When the initial uptake of tetrakis(ethylmethylamido)hafnium with no inhibitor on bare Cu(111) as against amorphous SiO2 with 4.1 × 10¹⁴ OH/cm² (under 10 Pa of precursor) is calculated with transition-state theory on r2SCAN+rVV10 (no better than guessing on published processes) (remark: this method missed its lab check on sticking probabilities; first steps on ideal surfaces, not a film's selectivity; one patch of a glass that a learned potential made; the slab has a lower form; this approach missed its lab check on selectivity; uptake on Cu(111) may be too high; uptake on SiO2 may be too high), the log10 of the ratio of the uptake rate on Cu(111) to that on SiO2 at 150 °C is 0.0, the log10 of the ratio of the uptake rate on Cu(111) to that on SiO2 at 250 °C is 0.0 and the log10 of the ratio of the uptake rate on Cu(111) to that on SiO2 at 350 °C is 0.0.